First-principles data

LDA gives perovskite SrTiO3 with 4 Ba for Sr in 8 formula units (one quasi-random cell, (001) film clamped to the lattice of SrRuO3, space group P42mc) (remark: not checked against measurements; for one orientation of the dopants) an energy cost of straining the stress-free cell of 7.3 meV per formula unit, a mean in-plane stress σ_∥ (tension positive) of -2.7 GPa and an externally imposed biaxial lattice strain (tension taken as positive) of -0.94 %.

LDA predicts that TiO2 (anatase) (pseudomorphic (100) layer, biaxial strain ε_∥ = -1%, Imma) (remark: not checked against measurements) has an energy cost of straining the stress-free cell of 6.8 meV per formula unit and a mean in-plane stress σ_∥ (tension positive) of -3.4 GPa.

LDA gives rutile TiO2 with 1 Al_Ti and 1 H_i per 8-f.u. cell ((101) film strained to lattice-match IrO2, minimum-energy configuration among those sampled, P1 space group) (remark: not checked against measurements; for one orientation of the dopants) an energy cost of straining the stress-free cell of 6.7 meV per formula unit, a mean in-plane stress σ_∥ (tension positive) of -1.8 GPa, an ε_in-plane imposed through the basal lattice constant (tensile strain positive) of -2.19 % and an in-plane strain imposed via lattice parameter c (positive = tensile) of 7.76 %.

PBEsol predicts that perovskite SrTiO3 with 3 Ba for Sr in 4 formula units (lowest arrangement found, (111) film at -2% biaxial strain, space group Pm) (remark: not checked against measurements; for one orientation of the dopants) has an energy cost of straining the stress-free cell of 50.4 meV per formula unit and a mean in-plane stress σ_∥ (tension positive) of -7.1 GPa.

PBEsol predicts that perovskite-type PbTiO3 ((001) thin film, -1% in-plane biaxial strain, Cm symmetry) (remark: not checked against measurements; functionals give different space groups) has an energy cost of straining the stress-free cell of 28.0 meV per formula unit and a mean in-plane stress σ_∥ (tension positive) of 0.9 GPa.

LDA gives perovskite CaTiO3 ((001) film at +1% biaxial strain, space group P21) (remark: not checked against measurements; its symmetry isn't settled) an energy cost of straining the stress-free cell of 15.1 meV per formula unit and a mean in-plane stress σ_∥ (tension positive) of 4.1 GPa.

r²SCAN+rVV10 predicts that Al-doped rutile TiO2 with 2 Al replacing Ti and 1 O vacancy per 16 formula units (lowest arrangement found, (101) film strained 50% of the way to the lattice of IrO2, space group Cm) (remark: not checked against measurements; the rutile cell can't hold a distortion that may lower it; functionals give different space groups; for one orientation of the dopants) has an energy cost of straining the stress-free cell of 1.4 meV per formula unit, a mean in-plane stress σ_∥ (tension positive) of -0.9 GPa, an ε_in-plane imposed through the basal lattice constant (tensile strain positive) of -1.03 % and an in-plane strain imposed via lattice parameter c (positive = tensile) of 3.74 %.

LDA predicts that Si-doped rutile TiO2 (1 Si replacing Ti in 8 formula units) (Cm phase under (110) epitaxial strain to match MoO2) (remark: not checked against measurements; for one orientation of the dopants) has an energy cost of straining the stress-free cell of 139.2 meV per formula unit, a mean in-plane stress σ_∥ (tension positive) of -4.8 GPa, an ε_in-plane imposed through the basal lattice constant (tensile strain positive) of 6.83 % and an in-plane strain imposed via lattice parameter c (positive = tensile) of -4.72 %.

LDA predicts that rutile-phase TiO2 (epitaxial (001) film fully strained on RhO2, P42/mnm phase) (remark: not checked against measurements) has an energy cost of straining the stress-free cell of 57.4 meV per formula unit, a mean in-plane stress σ_∥ (tension positive) of -11.7 GPa and an externally imposed biaxial lattice strain (tension taken as positive) of -2.71 %.

PBEsol predicts that perovskite-type KTaO3 ((001) film at 0% biaxial strain, space group Pm-3m) (remark: not checked against measurements) has an energy cost of straining the stress-free cell of 0.0 meV per formula unit and a mean in-plane stress σ_∥ (tension positive) of 0.0 GPa.

LDA gives Ruddlesden-Popper Sr3Zr2O7 ((001) film at -2% biaxial strain, space group Cmc21) (remark: not checked against measurements) an energy cost of straining the stress-free cell of 88.2 meV per formula unit and a mean in-plane stress σ_∥ (tension positive) of -4.0 GPa.

r²SCAN+rVV10 predicts that Be-alloyed rock-salt MgO containing 1 Be in place of Mg per 16 formula units (Cm phase under (111) epitaxial strain to match VN) (remark: not checked against measurements) has an energy cost of straining the stress-free cell of 13.8 meV per formula unit, a mean in-plane stress σ_∥ (tension positive) of -7.4 GPa and an externally imposed biaxial lattice strain (tension taken as positive) of -1.91 %.